Within r²SCAN+rVV10, Cl7INb3 in P3m1, trigonal is found to have a shear modulus of 14.0 GPa, a Young's modulus of 35.2 GPa, a Poisson ratio of 0.26, a density of 3.94 g/cm³, a hydrostatic bulk modulus of 16.8 GPa and a universal anisotropy index of 12.
type-II clathrate silicon was studied in r²SCAN, where its shear modulus equals 50.0 GPa, its Young's modulus equals 125 GPa, its Poisson ratio equals 0.25, its density equals 2.00 g/cm³, its hydrostatic bulk modulus equals 82.6 GPa and its universal anisotropy index equals 0.00. In experiments on Si (cubic, Fd-3m), the density is 2300 kg/m³. In experiments on Si (diamond cubic, Fd-3m), the shear modulus is 63.7 GPa (300 K, square root of c44(c11-c12)/2 from single-crystal constants). In experiments on Si (diamond, Fd-3m), the Young's modulus is 169 GPa (298 K, in the (111) plane), the Poisson's ratio is 0.22 (single crystal) and the bulk modulus is 97.9 GPa (isothermal).
Ag2Ga2Zn7 in C2/m, monoclinic was studied in r²SCAN, where its shear modulus equals 15.8 GPa, its Young's modulus equals 44.5 GPa, its Poisson ratio equals 0.41, its density equals 7.70 g/cm³, its hydrostatic bulk modulus equals 78.3 GPa and its universal anisotropy index equals 7.4.
MgMn3O8Ti in C2/m, monoclinic was studied in r²SCAN+U, where its shear modulus equals 58.9 GPa, its Young's modulus equals 149 GPa, its Poisson ratio equals 0.26, its density equals 3.98 g/cm³, its hydrostatic bulk modulus equals 93.3 GPa and its universal anisotropy index equals 2.7.